Computed values

According to PBEsol+DMFT, Se substituting for Ru in RuO2 (Pa-3) (6.25% Se) has a maximum dynamically screened moment of a d shell in the paramagnetic state of 0.596 μB and a largest instantaneous d-electron local moment of 1.718 μB.